Calculated properties

At the GGA-PBE level, Sc2TiFe2Ge3 (space group Cmcm) shows a largest spin moment on one atom of 0.010 μB. At the revTPSS level, Pb3HgSeTe3 (space group R3m, rhombohedral) shows a hole mass (harmonic mean over directions) of 0.207 m_e. According to PET-OMAD-S (machine-learned potential), titanium silicide (TiSi) (space group Cmmm, orthorhombic) (remark: without LO-TO splitting) has a highest zone-center phonon of 368 cm-1. At the GGA-PBE level, body-centered cubic Ti shows a density of states at the Fermi level of 2.178 states/eV per atom and a mean Fermi velocity of 2.922 10⁵ m/s.